Computed values

crystal & symmetry & system & functional & remark & CBM effective mass [m0] \\
\hline
C18H16Cl2N4O2Te2 & P-1 & - & r²SCAN+rVV10 & - & 1.67 \\
Hg3Zn2S5 & I-4m2 & -0.5% uniaxial strain along [001] & DFT (PBEsol) & doubtful: the gap is so narrow that the bands may be inverted & 0.04 \\
Rb2SBr4 & I4/mmm & +4.5% shear strain between [100] and [001] & rSCAN & - & 0.75 \\
C$_{12}$H$_{12}$N$_{2}$S$_{2}$ & P$\bar{1}$ & P = 3 GPa & DFT-LDA & - & 0.95 \\
In$_{3}$GaAl$_{2}$Sb$_{6}$ (indium gallium aluminum antimonide) & Pmm2 & - & r2SCAN meta-GGA & - & 0.04 \\
Bi$_{2}$AgS$_{3}$F & P2$_{1}$/m & - & EV93 & - & 0.48 \\
BaAu2SiSe4 & I222 & - & BLYP & - & 0.28 \\
Rb$_{2}$KAg$_{3}$Sb$_{2}$ (rubidium potassium silver antimonide) & R$\bar{3}$m & (10$\bar{1}$0) biaxial strain, ε = -1% & r2SCAN meta-GGA & - & 0.35 \\
Li2SnI4 & P1 & P1 order with 62% unlike pairs & DFT (PBEsol) & - & 0.45 \\
intermetallic LiHfPtGa & F$\bar{4}$3m & - & rSCAN & - & 1.59 \\
Mg$_{2}$HfZrN$_{4}$ (magnesium hafnium zirconium nitride) & P2/m & under biaxial strain of +2% in the (001) plane, other dimensions fixed & r2SCAN meta-GGA & doubtful & 0.39 \\
cotunnite hafnium(IV) oxide & Pnma & (001) biaxial strain, ε = -1.5% & GLLB-SC & - & 0.88 \\
PbNi$_{2}$Br$_{6}$ (lead nickel bromide) & P$\bar{3}$1m & - & rVV10 & doubtful & 1.46 \\
GaInPAs & Pmm2 & under biaxial strain of +1.6% in the (001) plane, other dimensions fixed & r2SCAN meta-GGA & - & 0.05 \\
CaMgMo$_{2}$N$_{6}$ (calcium magnesium molybdenum nitride) & P1 & - & DFT (PBEsol) & doubtful: it relaxed to a cell whose proportions differ from the given one's by over 8% & 0.72 \\
Hf2ZrSnS8 & P2/m & - & r²SCAN+rVV10 & doubtful & 0.46 \\
MgHg$_{2}$ZnTe$_{4}$ (magnesium mercury zinc telluride) & Pmm2 & uniaxial [001] strain of -1% & HSE06 hybrid DFT & - & 0.08 \\
C$_{3}$H$_{9}$ClSi & P2$_{1}$/m & under biaxial strain of +3% in the (100) plane, other dimensions fixed & r²SCAN+D3(BJ) & - & 0.54 \\
AgCd$_{2}$AlSe$_{4}$ (silver cadmium aluminum selenide) & P1 & ordered P1 structure with 58% unlike-atom pairs & r2SCAN meta-GGA & - & 0.12 \\
SnCd$_{4}$SiO$_{8}$ & P2/m & P = 4.5 GPa & DFT (PBEsol) & - & 0.17 \\
Pb$_{3}$Cd$_{2}$Se$_{5}$ (lead cadmium selenide) & R$\bar{3}$m & uniaxial [11$\bar{2}$0] strain of +1% & DFT (PBEsol) & doubtful: the gap is so narrow that the bands may be inverted & 0.17 \\
α-trizinc diphosphide & P4$_{2}$/nmc & uniaxial [001] strain of +2.4% & DFT (PBEsol) & doubtful: the gap is so narrow that the bands may be inverted & 0.17 \\
M-type LuTaO4 & C2/c & +1% biaxial strain in the (001) plane & HSE06 hybrid DFT & doubtful & 1.43 \\
ScMgNO & Pbcm & - & r2SCAN meta-GGA & - & 0.67 \\
Ga$_{4}$In$_{2}$TeS$_{3}$Se$_{2}$ & Cm & - & r²SCAN+D3(BJ) & - & 0.27 \\
HfK$_{2}$PoO$_{6}$ & Fm$\bar{3}$m & - & r2SCAN meta-GGA & - & 0.35 \\
ordered GaTe0.25Se0.25S0.5 & - & sheet, uniaxial strain ε_xx = -1.5%, x ∥ shortest lattice vector & DFT (PBEsol) & doubtful & 0.33 \\
Y$_{3}$TaO$_{7}$ (yttrium tantalum oxide) & Cmcm & under +4.5% shear between [001] and [100] & r2SCAN meta-GGA & doubtful & 1.00 \\
CH6F6N3Sb & R-3m & - & r²SCAN+D4 & - & 0.96 \\
RhC$_{6}$N$_{6}$H$_{3}$ & P$\bar{3}$1m & (0001) biaxial strain, ε = -2.4% & GLLB-SC & doubtful: the result may have an error that comes from the set-up or the analysis & 1.85 \\
MoSeTe & Cm & - & r²SCAN+rVV10 & - & 0.79 \\
Al$_{2}$Ga$_{4}$P$_{3}$As$_{3}$ & Pm & uniaxial [100] strain of +3.6% & DFT (PBEsol) & doubtful & 0.19 \\